Computed values

With r2SCAN meta-GGA, we obtain for interstitial B at the (011) twin boundary in NiSi with the MnP structure (one solute atom per 0.66 nm²) (remark: not checked against measurements) a most negative segregation energy from an interstitial site in bulk NiSi (negative if segregation is favoured) of -0.50 eV.
With r2SCAN+rVV10, we obtain for interstitial C at the coincidence interface of Pnma NiSi(010) with two sheets of graphene (one solute atom per 1.13 nm², matched at 4:21 surface cells, rotated by 12.6°, graphene strained by 2.4% and 1%) (remark: not checked against measurements; an idealized interface, with no sites tried inside the graphene) a most negative segregation energy from an interstitial site in bulk NiSi (negative if segregation is favoured) of -2.59 eV.